First-principles data

According to r2SCAN, Ni8Sn in I4/mmm has a Drude plasma energy ħΩ_p of 5.11 eV, a vF,rms of 3.39 ×10⁵ m/s, a ρλ of 8.11 ×10⁻¹⁶ Ω m², an ωp,min of 5.09 eV, an ωp,max of 5.12 eV and a resistivity–mean free path product along the best axis of 7.66 ×10⁻¹⁶ Ω m².